Computed values

[HSE06 hybrid DFT] Mo2RhNi (P4/mmm) (remark: doubtful: it includes the strain energy of another functional's geometry): heat of formation = -0.02 eV/atom
[optB88-vdW] Pt8AgAu (P2/m) (remark: doubtful: it includes the strain energy of another functional's geometry): heat of formation = 0.03 eV/atom
[HSE06 hybrid DFT] Pb3S2Se (I4/mmm): heat of formation = -0.56 eV/atom
[HSE06 hybrid DFT] ZrNbRu2 (P4/mmm): heat of formation = -0.59 eV/atom
[DFT-LDA] NaGaP2Se3S3 (P1) (remark: doubtful: it includes the strain energy of another functional's geometry): heat of formation = -0.49 eV/atom
[LAK] YAsO3 (R3m): heat of formation = -2.67 eV/atom
[r2SCAN+D3(BJ)] Cu2PbS2Se (Imm2) (remark: doubtful: it includes the strain energy of another functional's geometry): heat of formation = -0.33 eV/atom
[HSE06 hybrid DFT] Ta2V3Fe (R-3m): heat of formation = -0.04 eV/atom
[SCAN+rVV10] Ge2Si5C (Amm2): heat of formation = 0.28 eV/atom
[AM05] MgZnGe (F-43m): heat of formation = -0.05 eV/atom
[vdW-DF] Co4Sb4TeSe3 (R3) (remark: doubtful: it includes the strain energy of another functional's geometry): heat of formation = 0.01 eV/atom
[DFT (PBEsol)] In2Ga2P3Sb (Cmm2): heat of formation = -0.18 eV/atom
[DFT (PBEsol)] HfAg2 (P6/mmm): heat of formation = -0.05 eV/atom
[r2SCAN meta-GGA] CaWS4 (I41/a): heat of formation = -1.09 eV/atom
[PET-OMat-S (machine-learned potential)] As5P3 (P1) (remark: doubtful: it includes the strain energy of another functional's geometry): heat of formation = 0.06 eV/atom
[DFT (PBEsol)] YInCO (R-3m): heat of formation = -1.17 eV/atom
[DFT (PBEsol)] iron diboride (R-3m): heat of formation = -0.25 eV/atom
[r2SCAN+D3(BJ)] Ba5SrB2P2O6 (P-6m2): heat of formation = -2.54 eV/atom
[PET-OMat-S (machine-learned potential)] TiPtNiAl (F-43m): heat of formation = -0.80 eV/atom
[r2SCAN-L] Li3Ga (Fm-3m): heat of formation = -0.24 eV/atom
[HSE06 hybrid DFT] B7N2P4As (R3m): heat of formation = -0.20 eV/atom
[PET-OMat-S (machine-learned potential)] HgSb2 (I4122): heat of formation = 0.07 eV/atom
[SOGGA] TaAgAl (I4mm): heat of formation = -0.07 eV/atom
[r2SCAN meta-GGA] HfZr2TiO8 (Cmm2): heat of formation = -3.66 eV/atom
[HSE06+D3(BJ)] NbWMoS6 (Cm): heat of formation = -1.12 eV/atom
[DFT (PBEsol)] CsSr2O6I (R-3): heat of formation = -1.84 eV/atom
[DFT (PBEsol)] CdZnSnSe4 (I-4): heat of formation = -0.48 eV/atom
[DFT (PBEsol)] Au2SnBi2 (P21/m): heat of formation = -0.04 eV/atom
[r2SCAN meta-GGA] ZrNiCuAl (P-6m2): heat of formation = -0.52 eV/atom
[DFT-LDA] CaCu2Zn2 (I4/mmm): heat of formation = -0.15 eV/atom
[SevenNet-0 (machine-learned potential)] Hf2VAu (P4/mmm): heat of formation = -0.31 eV/atom
[OFR2] Be2Zn2STe3 (Pm) (remark: doubtful: it includes the strain energy of another functional's geometry): heat of formation = -0.55 eV/atom